| compound | method | remark | reaction free energy at 200 °C with each gas at 1 bar [eV] | reaction free energy at 300 °C with each gas at 1 bar [eV] | reaction free energy at 400 °C with each gas at 1 bar [eV] |
|---|---|---|---|---|---|
| reaction 1/2 [RhCl(CO)2]2(g) + 1/6 (CH3)2NNH2(g) → Rh(s) + 1/3 HCN(g) + 2 CO(g) + HCl(g) | r2SCAN+rVV10//rev-vdW-DF2 | this method missed its lab check, putting depositions too far uphill | 0.35 | -0.02 | -0.39 |